SiGe (Ge fraction 0.28125)/SiGe (Ge fraction 0.75) heterojunction, (001) orientation, at the in-plane lattice constant of Si / HSE06 with spin–orbit coupling / CBO (Si$_{0.25}$Ge$_{0.75}$ − Si$_{0.71875}$Ge$_{0.28125}$): 0.185 eV / VBO (Si$_{0.71875}$Ge$_{0.28125}$ − Si$_{0.25}$Ge$_{0.75}$): -0.492 eV / calculated bandgap of Si$_{0.71875}$Ge$_{0.28125}$: 0.915 eV / calculated bandgap of Si$_{0.25}$Ge$_{0.75}$: 0.608 eV
In$_{0.125}$Al$_{0.8125}$Ga$_{0.0625}$As/AlGaAs (Al fraction 0.5625) heterojunction, (110) orientation, at the in-plane lattice constant of GaP$_{0.875}$Sb$_{0.125}$ / HSE06 with spin–orbit coupling / CBO (Al$_{0.5625}$Ga$_{0.4375}$As − In$_{0.125}$Al$_{0.8125}$Ga$_{0.0625}$As): 0.244 eV / VBO (In$_{0.125}$Al$_{0.8125}$Ga$_{0.0625}$As − Al$_{0.5625}$Ga$_{0.4375}$As): -0.0541 eV / calculated bandgap of In$_{0.125}$Al$_{0.8125}$Ga$_{0.0625}$As: 1.37 eV / calculated bandgap of Al$_{0.5625}$Ga$_{0.4375}$As: 1.56 eV
ZnCdSe (Zn fraction 0.4375)/CdMgSe (Cd fraction 0.6875) heterojunction, (001) orientation, at the in-plane lattice constant of Zn$_{0.625}$Cd$_{0.375}$Se / HSE06 with spin–orbit coupling / CBO (Cd$_{0.6875}$Mg$_{0.3125}$Se − Zn$_{0.4375}$Cd$_{0.5625}$Se): 0.0566 eV / VBO (Zn$_{0.4375}$Cd$_{0.5625}$Se − Cd$_{0.6875}$Mg$_{0.3125}$Se): 0.171 eV / calculated bandgap of Zn$_{0.4375}$Cd$_{0.5625}$Se: 1.67 eV / calculated bandgap of Cd$_{0.6875}$Mg$_{0.3125}$Se: 1.90 eV
ZnSe/Ge heterojunction, (110) orientation, at the in-plane lattice constant of GaAs$_{0.6875}$P$_{0.3125}$ / HSE06 with spin–orbit coupling (remark: this method failed a lab check: barrier for electrons) / CBO (Ge − ZnSe): -0.138 eV; vs measured: the interface of Ge with ZnSe: conduction band offset = 0.51 eV (ZnSe's edge is the higher, average of several measurements, amorphous and crystalline Ge, photoemission)
Al0.6875Ga0.3125N/Al0.5625Ga0.4375N on AlN(0001) / HSE06 with spin–orbit coupling / CBO (Al$_{0.5625}$Ga$_{0.4375}$N − Al$_{0.6875}$Ga$_{0.3125}$N): -0.189 eV / calculated bandgap of Al$_{0.6875}$Ga$_{0.3125}$N: 4.80 eV / calculated bandgap of Al$_{0.5625}$Ga$_{0.4375}$N: 4.54 eV
InGaSb (In fraction 0.3125)/InAlAs (In fraction 0.9375) heterojunction, (001) orientation, at the in-plane lattice constant of GaSb / HSE06 with spin–orbit coupling / CBO (In$_{0.9375}$Al$_{0.0625}$As − In$_{0.3125}$Ga$_{0.6875}$Sb): -0.715 eV / VBO (In$_{0.3125}$Ga$_{0.6875}$Sb − In$_{0.9375}$Al$_{0.0625}$As): 0.722 eV / calculated bandgap of In$_{0.3125}$Ga$_{0.6875}$Sb: 0.351 eV / calculated bandgap of In$_{0.9375}$Al$_{0.0625}$As: 0.359 eV
AgTa$_{0.25}$Sb$_{0.75}$O$_{3}$/PbTiO$_{3}$ heterojunction, (001) orientation, at the in-plane lattice constant of PbTiO$_{3}$ / a dielectric-dependent hybrid with spin–orbit coupling (remark: this method failed a lab check: barrier for electrons) / CBO (PbTiO$_{3}$ − AgTa$_{0.25}$Sb$_{0.75}$O$_{3}$): 0.950 eV
β-(In$_{0.125}$Ga$_{0.875}$)$_{2}$O$_{3}$/β-(Al$_{0.625}$Ga$_{0.375}$)$_{2}$O$_{3}$ heterojunction, ($\bar{2}$01) orientation, at the in-plane lattice constant of β-Al$_{0.25}$Ga$_{1.75}$O$_{3}$ / a dielectric-dependent hybrid with spin–orbit coupling / CBO (β-(Al0.625Ga0.375)2O3 − β-(In0.125Ga0.875)2O3): 1.08 eV / calculated bandgap of β-(In0.125Ga0.875)2O3: 4.90 eV / calculated bandgap of β-(Al0.625Ga0.375)2O3: 6.44 eV
β-Al$_{0.25}$In$_{0.25}$Ga$_{1.5}$O$_{3}$/β-Al$_{0.5}$In$_{0.25}$Ga$_{1.25}$O$_{3}$ heterojunction, (001) orientation, at the in-plane lattice constant of β-Al$_{0.25}$In$_{0.25}$Ga$_{1.5}$O$_{3}$ / a dielectric-dependent hybrid with spin–orbit coupling / CBO (β-Al$_{0.5}$In$_{0.25}$Ga$_{1.25}$O$_{3}$ − β-Al$_{0.25}$In$_{0.25}$Ga$_{1.5}$O$_{3}$): 0.174 eV / calculated bandgap of β-Al$_{0.25}$In$_{0.25}$Ga$_{1.5}$O$_{3}$: 4.93 eV / calculated bandgap of β-Al$_{0.5}$In$_{0.25}$Ga$_{1.25}$O$_{3}$: 5.04 eV
AlAsP (P fraction 0.8125)/AlP heterojunction, (110) orientation, at the in-plane lattice constant of AlAs$_{0.1875}$P$_{0.8125}$ / HSE06 with spin–orbit coupling / CBO (AlP − AlAs$_{0.1875}$P$_{0.8125}$): -0.0417 eV / VBO (AlAs$_{0.1875}$P$_{0.8125}$ − AlP): 0.108 eV / calculated bandgap of AlAs$_{0.1875}$P$_{0.8125}$: 2.15 eV / calculated bandgap of AlP: 2.22 eV
In0.3125Ga0.6875As0.5P0.5/GaAs0.8125P0.1875 on GaAs(001) / HSE06 with spin–orbit coupling / CBO (GaAs$_{0.8125}$P$_{0.1875}$ − In$_{0.3125}$Ga$_{0.6875}$As$_{0.5}$P$_{0.5}$): 0.102 eV / VBO (In$_{0.3125}$Ga$_{0.6875}$As$_{0.5}$P$_{0.5}$ − GaAs$_{0.8125}$P$_{0.1875}$): -0.102 eV / calculated bandgap of In$_{0.3125}$Ga$_{0.6875}$As$_{0.5}$P$_{0.5}$: 1.46 eV / calculated bandgap of GaAs$_{0.8125}$P$_{0.1875}$: 1.46 eV
In$_{0.3125}$Al$_{0.125}$Ga$_{0.5625}$P$_{0.4375}$Sb$_{0.5625}$/In$_{0.5625}$Ga$_{0.4375}$P$_{0.375}$Sb$_{0.625}$ heterojunction, (110) orientation, at the in-plane lattice constant of InAs$_{0.4375}$P$_{0.5625}$ / HSE06 with spin–orbit coupling / CBO (In$_{0.5625}$Ga$_{0.4375}$P$_{0.375}$Sb$_{0.625}$ − In$_{0.3125}$Al$_{0.125}$Ga$_{0.5625}$P$_{0.4375}$Sb$_{0.5625}$): -0.127 eV
GaAs/InAlAs (In fraction 0.375) heterojunction, (001) orientation, at the in-plane lattice constant of GaAs / HSE06 with spin–orbit coupling / CBO (In$_{0.375}$Al$_{0.625}$As − GaAs): 0.204 eV / VBO (GaAs − In$_{0.375}$Al$_{0.625}$As): 0.207 eV / calculated bandgap of GaAs: 1.30 eV / calculated bandgap of In$_{0.375}$Al$_{0.625}$As: 1.72 eV
Si0.1875Ge0.8125/Ge0.90625Sn0.09375 on Ge(001) / HSE06 with spin–orbit coupling / CBO (Ge$_{0.90625}$Sn$_{0.09375}$ − Si$_{0.1875}$Ge$_{0.8125}$): -0.0498 eV / VBO (Si$_{0.1875}$Ge$_{0.8125}$ − Ge$_{0.90625}$Sn$_{0.09375}$): -0.315 eV / calculated bandgap of Si$_{0.1875}$Ge$_{0.8125}$: 0.824 eV / calculated bandgap of Ge$_{0.90625}$Sn$_{0.09375}$: 0.459 eV
In0.0625Ga0.9375Sb/In0.375Al0.25Ga0.375Sb on InAs(001) / HSE06 with spin–orbit coupling / CBO (In$_{0.375}$Al$_{0.25}$Ga$_{0.375}$Sb − In$_{0.0625}$Ga$_{0.9375}$Sb): 0.188 eV / VBO (In$_{0.0625}$Ga$_{0.9375}$Sb − In$_{0.375}$Al$_{0.25}$Ga$_{0.375}$Sb): 0.00352 eV / calculated bandgap of In$_{0.0625}$Ga$_{0.9375}$Sb: 0.516 eV / calculated bandgap of In$_{0.375}$Al$_{0.25}$Ga$_{0.375}$Sb: 0.708 eV
In0.3125Al0.375Ga0.3125P/AlAs on AlAs(001) / HSE06 with spin–orbit coupling / CBO (AlAs − In$_{0.3125}$Al$_{0.375}$Ga$_{0.3125}$P): 0.00956 eV / VBO (In$_{0.3125}$Al$_{0.375}$Ga$_{0.3125}$P − AlAs): -0.0496 eV / calculated bandgap of In$_{0.3125}$Al$_{0.375}$Ga$_{0.3125}$P: 2.03 eV / calculated bandgap of AlAs: 1.99 eV